Simulation summary

Calculations on ZnBeTe2 (P-4m2) with r2SCAN+rVV10 (remark: the crystal is unstable) yield an energy to give off solid Te of 0.85 eV per Te atom.